{"compound": "CH3Br adsorbed on Si/Ti-terminated C54-TiSi2(131) (axes a < b < c)", "method": "r2SCAN+rVV10//rev-vdW-DF2", "remark": "the same calculation in rev-vdW-DF2 missed its lab check on binding energies", "ΔG_ads (harmonic approximation, 200 °C, 10 Pa) [eV]": 0.07, "ΔG_ads (harmonic approximation, 300 °C, 10 Pa) [eV]": 0.29, "ΔG_ads (harmonic approximation, 400 °C, 10 Pa) [eV]": 0.50}
{"compound": "NO on Al-terminated Ni2Al3(10-11)", "method": "optB88-vdW//rev-vdW-DF2", "remark": "the same calculation in rev-vdW-DF2 missed its lab check on binding energies", "ΔG_ads (harmonic approximation, 200 °C, 10 Pa) [eV]": -3.04, "ΔG_ads (harmonic approximation, 300 °C, 10 Pa) [eV]": -2.77, "ΔG_ads (harmonic approximation, 400 °C, 10 Pa) [eV]": -2.51}
{"compound": "Al(N(CH3)2)2(Me-amd) adsorbed on Al-terminated θ-CuAl2(001)", "system": "Me-amd: N,N'-dimethylacetamidinate", "method": "r2SCAN+rVV10//rev-vdW-DF2", "remark": "the same calculation in rev-vdW-DF2 missed its lab check on binding energies", "ΔG_ads (harmonic approximation, 400 °C, 10 Pa) [eV]": -0.14}